First-principles data

Crystal, Symmetry, System, Method, Remark, Result
orthorhombic cesium gold selenide (CsAuSe), "Cmcm, No. 63", "neutral Cu in an interstitial position (Cu_{i}), supercell of 24 atoms", PBE, -, maximum change in position of a host atom 0.672 Å
zinc selenide (ZnSe), -, "(110)-oriented film, ~12 Å thick, outermost Se replaced by O", PBEsol, -, calculated VBM–CBM gap 0.43 eV
cubic Zr4CN3, "Pm-3m, No. 221", -, rVV10, doubtful, average DOS within approximately ±0.4 eV of the Fermi level 0.301 states/eV per atom
TaNbN2, Imm2, "(100) surface, 4.4 Å film", rev-vdW-DF2, doubtful: it includes the strain energy of another functional's geometry, surface energy γ 3.43 J/m^2
Sn3SiGe4, Fmm2, -, GFN1-xTB (tight binding), -, formation energy referenced to the Pmma phases of SnGe and SiGe -6.312 meV/atom
tungsten sulfide (WS2), -, free-standing 2D crystal, PBE, -, E_vac − E_VBM 5.57 eV
Ba5P4, Pnma, -, HSE06, "doubtful: the k-mesh, or the interpolation on it, may be too coarse", "calculated direct gap E_g,dir 1.850 eV"
triclinic Si2GeN4, "P1, No. 1", "neutral N vacancy (V_{N}) (site 9 of 16), 28-atom supercell, referenced to the pure elements", PBE, doubtful: it includes the strain energy of another functional's geometry, E_form 3.73 eV
tetragonal Pb2CuTeO6, "I4/m, No. 87", "F incorporated on the O sublattice (F_{O}) (1-fold site), 1/30 substitution", r2SCAN, -, total magnetization of the cell 4 Bohr magnetons; largest single-site spin moment (m_max) 0.653 Bohr magnetons
monoclinic Cd3STe2, "Cm, No. 8", -, r2SCAN, -, mean nearest-neighbour (NN) distance of sulfur for a coordination number of 4 2.608 Å
trigonal SnGe4C, "P3m1, No. 156", "neutral C vacancy (V_{C}), 24-atom supercell, referenced to the pure elements", optB86b-vdW, doubtful: it includes the strain energy of another functional's geometry, E_form -2.63 eV
monoclinic yttrium scandium nitride (YScN2), "C2/m, No. 12", -, PBEsol, -, bulk elastic modulus 186 GPa
Sc3AlGaN5, Cmcm, -, LDA, doubtful: it includes the strain energy of another functional's geometry, formation enthalpy -1.74 eV per atom
trigonal Hf5S9Se, "P3m1, No. 156", "neutral Se antisite on the S site (Se_{S}) (site 9 of 9), 45-atom supercell, referenced to the pure elements", LDA, doubtful: it includes the strain energy of another functional's geometry, E_form 0.53 eV
(010) monoclinic Cu2GeSe3 surface, "Cc, No. 9", 6.0 Å thick, PBE, -, surface energy γ 0.29 J/m^2
(001) tetragonal Ag-Al compound AgAl surface, "I41/amd, No. 141", 6.3 Å thick, r2SCAN, doubtful: it includes the strain energy of another functional's geometry, surface energy γ 1.07 J/m^2